First-principles data

Calculations on Ba2RuOsO6 in R-3m with r2SCAN yield a barium 5p occupation number per atom of 5.9, a centroid of the occupied Ba 5p PDOS (E_F = 0) of -12.72 eV, a ruthenium 4d occupation number per atom of 6.3, a centroid of the occupied Ru 4d PDOS (E_F = 0) of -3.02 eV, an osmium 5d occupation number per atom of 5.4 and a centroid of the occupied Os 5d PDOS (E_F = 0) of -5.14 eV. With r2SCAN, we obtain for Ti3Ni2Cu in Cmmm a titanium 3d occupation number per atom of 3.0, a centroid of the occupied Ti 3d PDOS (E_F = 0) of -2.00 eV, a nickel 3d occupation number per atom of 8.8, a centroid of the occupied Ni 3d PDOS (E_F = 0) of -2.42 eV, a copper 3d occupation number per atom of 9.6 and a centroid of the occupied Cu 3d PDOS (E_F = 0) of -3.58 eV. With r2SCAN+U, we obtain for NaTl2PuCl6 in P2_1/c a thallium 6s occupation number per atom of 1.9, a VBM-referenced center of mass of the occupied Tl 6s partial DOS of -3.83 eV, a thallium 6p occupation number per atom of 0.6, a plutonium 6d occupation number per atom of 1.8, a plutonium 5f occupation number per atom of 5.2 and a VBM-referenced center of mass of the occupied Pu 5f partial DOS of -0.55 eV. Calculations on Sr2La2MgMnO8 in C2/m with r2SCAN+U yield a lanthanum 5d occupation number per atom of 1.2, a VBM-referenced center of mass of the occupied La 5d partial DOS of -2.18 eV, a lanthanum 4f occupation number per atom of 0.2, a VBM-referenced center of mass of the occupied La 4f partial DOS of -1.39 eV, a manganese 3d occupation number per atom of 4.8 and a VBM-referenced center of mass of the occupied Mn 3d partial DOS of -4.16 eV. With r2SCAN+rVV10, we obtain for LaAmBr4 in C2/c a lanthanum 5d occupation number per atom of 1.8, a VBM-referenced center of mass of the occupied La 5d partial DOS of -3.88 eV, a lanthanum 4f occupation number per atom of 0.2, a VBM-referenced center of mass of the occupied La 4f partial DOS of -2.83 eV, an americium 6d occupation number per atom of 1.0 and a VBM-referenced center of mass of the occupied Am 6d partial DOS of -6.18 eV. Calculations on NdPd2O4 in I4_1/a with r2SCAN yield a neodymium 5d occupation number per atom of 1.2, a centroid of the occupied Nd 5d PDOS (E_F = 0) of -3.62 eV, a palladium 4d occupation number per atom of 8.4, a centroid of the occupied Pd 4d PDOS (E_F = 0) of -2.79 eV, an oxygen 2p occupation number per atom of 4.9 and a centroid of the occupied O 2p PDOS (E_F = 0) of -3.29 eV. Calculations on La2ScVO6 in P2_1/c with r2SCAN+U yield a vanadium 3d occupation number per atom of 3.1, a VBM-referenced center of mass of the occupied V 3d partial DOS of -2.27 eV, an oxygen 2p occupation number per atom of 4.9 and a VBM-referenced center of mass of the occupied O 2p partial DOS of -3.74 eV. With r2SCAN, we obtain for Mn2FeAuN in P4/mmm a nitrogen 2p occupation number per atom of 4.4 and a centroid of the occupied N 2p PDOS (E_F = 0) of -6.06 eV. With r2SCAN, we obtain for BaMg4Zn4 in P4_2/nmc a barium 5p occupation number per atom of 6.0, a centroid of the occupied Ba 5p PDOS (E_F = 0) of -13.99 eV, a zinc 3d occupation number per atom of 10 and a centroid of the occupied Zn 3d PDOS (E_F = 0) of -7.44 eV. Calculations on Ce3Si2S8I in C2/c with r2SCAN yield an iodine 5p occupation number per atom of 5.3 and a VBM-referenced center of mass of the occupied I 5p partial DOS of -2.06 eV. Calculations on Mg2Au6Al in P4_2/mnm with r2SCAN yield a gold 5d occupation number per atom of 9.8, a centroid of the occupied Au 5d PDOS (E_F = 0) of -5.00 eV, an aluminum 3p occupation number per atom of 2.8 and a centroid of the occupied Al 3p PDOS (E_F = 0) of -4.47 eV. Calculations on Ba2Ag5CmS6 in C2/m with r2SCAN yield a silver 4d occupation number per atom of 9.8, a VBM-referenced center of mass of the occupied Ag 4d partial DOS of -3.59 eV, a barium 5p occupation number per atom of 6.0, a VBM-referenced center of mass of the occupied Ba 5p partial DOS of -12.71 eV, a number of electrons in occupied 6d states per curium atom of 1.9 and a number of electrons in occupied 5f states per curium atom of 7.2.